O-precovered Rh(211) (7.5 × 10¹⁴ O cm⁻²): H2* → 2 H*, periodic surface cell of 1.07 square nanometres | rev-vdW-DF2 (remark: not checked against measurements) | ΔE_rxn (species adsorbed separately): -0.32 eV
Ge(111), with one F on each top Ge atom, etch step Cl2(g) → Cl (on a further Ge) + Cl (on a further Ge), with the surface's Ge-Ge and Ge-Ge parted, and Ge-F formed (the first reaction of Cl2 near the Ge-Ge back bond of (*Ge)GeF3; once the site has reacted with 2 F2), 1.25 nm² cell | r²SCAN+rVV10 (remark: not checked against measurements; a ligand bridges two atoms, which the equation doesn't show; an adsorbed atom starts beneath the surface) | reaction energy referenced to the separated reactants: -1.25 eV
bond-breaking step CH3OH* → CH3O* + hydrogen adatom on molybdenum (110) with a preadsorbed N(CH3)2 density of 4.5 nm⁻², periodic surface cell of 1.12 square nanometres | optB88-vdW//rev-vdW-DF2 (remark: not checked against measurements; the layer rearranges into a higher form than its reference, and a lower one may exist) | ΔE_rxn (species adsorbed separately): -1.69 eV
the reaction dmap* → CH3CHCH2N(CH3)CH3* + O* on Al-terminated Ni2Al3(10-11), dmap: 1-dimethylamino-2-propoxide | optB88-vdW//rev-vdW-DF2 (remark: not checked against measurements) | ΔE_rxn (species adsorbed separately): -1.67 eV
elementary step Pt(CH2CHCH2)* + O* → Pt(CH2CCH2)* + OH* on Pt(111) | optB88-vdW//rev-vdW-DF2 (remark: this method puts whole depositions too far uphill) | ΔE_rxn (species adsorbed separately): 0.35 eV
porous carbon-doped oxide (SiCOH) with a methyl-to-silicon ratio of 2:3 (Si27C18O45H54 supercell), reaction Si-O + H2S → Si-SH + H-O of one molecule with one Si-O bond, one bond chosen as representative, 1.62 Å long, coordination 3 O + 1 C at the attacked Si and 2 Si at the leaving O, angle at that O 141° | r²SCAN on r²SCAN+rVV10 geometries (remark: the same calculation in r2SCAN+rVV10 missed its lab check on reaction energies; the glass is a bond-switching model) | energy of the product minus that of the free molecule plus the empty glass: 0.95 eV
bare Ir(111), reaction OMe* → H2C=O* + H* (ligand's decomposition on a metal; following MeOH → OMe* + H), 1.02 nm² cell | r²SCAN+rVV10 (remark: not checked against measurements) | ΔE_rxn: 0.05 eV | ΔE_r to the product at the lowest-energy site found: -0.32 eV
Si(100)-(2×1):H with one H per dimer atom, etch step (*Si)2(*SiH)Si• + HF(g) → (*Si)2(*SiH)SiF + H(g) (the dangling bond taking F from HF), lateral cell size: 1.18 nm² | r²SCAN+rVV10 (remark: not checked against measurements) | overall reaction energy (isolated reactants to isolated products): 0.14 eV
bond-breaking step CH3CH2OH* → CH3CHOH* + hydrogen adatom on ruthenium (0001) with a preadsorbed PF3 density of 2.9 nm⁻², periodic surface cell of 1.02 square nanometres | r²SCAN+rVV10//rev-vdW-DF2 (remark: not checked against measurements) | ΔE_rxn (species adsorbed separately): -0.11 eV
Ta(110) with 4.9 Cl/nm² on the terrace, etch step *TaO + *Cl → TaOCl(g) (the Ta is an adatom, and takes Cl from the terrace), in-plane supercell area: 1.23 nm2 | r²SCAN+rVV10 (remark: not checked against measurements; other bonds change too) | ΔE_r for forming the adsorbed products, before they desorb: 0.03 eV
the reaction Al(N(CH3)2)3Cl* → Al(N(CH3)2)2Cl* + N(CH3)2* on Al/Cu-terminated θ-CuAl2(101) | RPBE//rev-vdW-DF2 (remark: this method puts whole depositions too far uphill; the surface itself rearranges) | ΔE_rxn (species adsorbed separately): -0.73 eV
glassy HfAl2O5, reaction Al-O + HCl → Al-Cl + H-O of one molecule with one Al-O bond, one typical bond, r = 1.68 Å, θ(Al–O–Al) = 139°, nearest neighbors of attacked Al: 4 O, of leaving O: 2 Al | PBE0-D3(BJ) on r²SCAN+rVV10 geometries (remark: the same calculation in r2SCAN+rVV10 missed its lab check on reaction energies; a learned potential made the glass; other bonds change too; the search is unsure in glasses with a metal; the molecule falls apart with no barrier; the attacked bond doesn't fully break) | energy of the product minus that of the free molecule plus the empty glass: 1.25 eV
amorphous GeS2, reaction Ge-S + H2S → Ge-SH + H-S of one molecule with one Ge-S bond, mean over 3 typical bonds | r²SCAN on r²SCAN+rVV10 geometries (remark: the same calculation in r2SCAN+rVV10 missed its lab check on reaction energies; a learned potential made the glass) | energy of the product minus that of the free molecule plus the empty glass: 0.65 eV
CH3CH2CH3(a) → CH3CH2CH2(a) + H(a) on CoSi2(110)-Co/Si | optB88-vdW//rev-vdW-DF2 (remark: not checked against measurements) | ΔE_rxn (species adsorbed separately): 0.10 eV
Si40C44H60 model of a-SiC:H at 42 at% H, reaction Si-H + H2S → Si-SH + H2 of one molecule with one Si-H bond, site-averaged over 3 representative bonds | r²SCAN on r²SCAN+rVV10 geometries (remark: the same calculation in r2SCAN+rVV10 missed its lab check on reaction energies; the glass is a bond-switching model) | energy of reaction (referenced to the free gas and pristine glass, with the byproduct desorbed to the gas phase, negative when favorable): 0.65 eV
amorphous Si3N4 with 4.3 F and 4.3 NH per nm², etch step (*N)SiF3 + Cl(g) → *N• + SiClF3(g) (Cl• breaking the last Si-N back bond, from the Si side; once the site has reacted with 2 HF), Si site, starting bonds (Å): F 1.57, F 1.58, F 1.58, N 1.67, cell 1.16 nm² | rev-vdW-DF2//r²SCAN+rVV10 (remark: not checked against measurements; its edge-sharing tetrahedra may be unusually reactive; one patch of a glass that a learned potential made; one site of one small amorphous model; the surface is metastable, as it has a lower form; without the halogen atom's spin-orbit coupling) | overall reaction energy, separated reactants to separated products: 0.23 eV